Crystal & Symmetry & Case & Theory & Energy of formation [eV] \\
\hline
tetragonal WMoSi$_{2}$ & P4mm & neutral tungsten on the silicon site (next to 2 Mo, 8 Si and 4 W), 32-atom supercell, elemental reference states & PBEsol & 2.89 \\